Calculated properties

With LAK on r2SCAN geometries, we obtain for an H atom (neighbours In at 1.84 Å (which has 4 O), In at 1.89 Å (5 O); nearest O at 2.56 and 2.75 Å) at an O vacancy with one H 2.5 Å away (charge -1; as H on metal; the missing O was bonded to 2 In, 1 Ga and 1 Zn; the metals nearest to the vacant site are In at 1.8 Å, In at 1.9 Å, In at 2.7 Å, In at 3.3 Å and Ga at 3.6 Å) in amorphous In-Ga-Zn oxide (In:Ga:Zn = 5:1:3) (remark: such values missed their lab check, which had only other elements; a learned potential made the glass; it may ionize in a larger cell; metals trap two of the electrons, and in HSE06 such forms are almost never as stable as charge +1) a ²H QCC (C_Q) of 0.079 MHz and an asymmetry ηQ of the quadrupole coupling tensor of 0.09. Calculations on N2O adsorbed on α-cristobalite SiO2(101) with 4.9 F per nm² (coverage 0.61 per nm², intact) with RPBE-D3//r2SCAN+rVV10 (remark: not checked against measurements) yield an energy of adsorption, negative when adsorption is favorable of -0.18 eV.